Computed values

r2SCAN+rVV10 shifted to the HSE06 gap predicts that AgH₃IN (space group No. 11) has an onset of direct absorption at 1 per μm of 3.59 eV, a calculated onset above band gap of 0.42 eV, an onset of direct absorption at 10 per μm of 4.44 eV, a direct absorption at 589 nm of 0.00 per μm and an efficiency of an ideal solar cell 0.5 μm thick by direct absorption of 1.1 %.
r2SCAN+U predicts that CeO₄Pu (space group No. 166) has a formation energy of -3.7 eV/atom.
DFT (r2SCAN) predicts that Ag₂AlCa₃ (space group No. 123) has a volume of 25 Å³/atom.
DFT (r2SCAN) predicts that ClCu₂HgI₃ (space group No. 8) has a r2SCAN gap without the coupling of 0.59 eV.
DFT (r2SCAN) predicts that Mg₇Sc₂ (space group No. 162) has a plasma frequency of 2.44 eV, a rms Fermi velocity of 3.27 ×10⁵ m/s, a resistivity times mean free path of 30.1 ×10⁻¹⁶ Ω m², a lowest plasma frequency of 2.35 eV, a highest plasma frequency of 2.48 eV and a resistivity times mean free path along best axis of 29.6 ×10⁻¹⁶ Ω m².
DFT (r2SCAN) predicts that FeHPSc (space group No. 129) has a field gradient Vzz (Sc) of 1.31 ×10²¹ V/m², a field gradient's asymmetry (Sc) of 0.00, a quadrupole coupling size (Sc) of 6.95 MHz, a highest NQR line (Sc) of 1.49 MHz, a field gradient Vzz (Fe) of 2.67 ×10²¹ V/m² and a field gradient's asymmetry (Fe) of 0.00.
DFT (r2SCAN) gives Ba₇O₂Tl₃ (space group No. 65) a field gradient Vzz (O) of -0.43 ×10²¹ V/m², a field gradient's asymmetry (O) of 0.57, a quadrupole coupling size (O) of 0.267 MHz and a highest NQR line (O) of 0.076 MHz.
DFT (r2SCAN) gives Mg₃Rh₂Si (space group No. 227) a nearest neighbours (Rh–Si) of 2.52 Å and a nearest neighbours (Mg–Rh) of 2.71 Å.